Task: estimate the rVV10 result for NbSn2S6 in C2/m.
Answer: average volume per atom 22.9 Å3/atom

Task: estimate the Stillinger-Weber (force field) result for Cd2Zn4S3Se3 in Cm.
Answer: average volume per atom 22.9 Å3/atom

Q: What does r²SCAN give for ZrV3C4 in R-3m?
A: The average volume per atom is 9.9 Å3/atom.

Q: What does r²SCAN give for monoclinic CuAu3In5Sn3 in Cm?
A: The average volume per atom is 23.5 Å3/atom.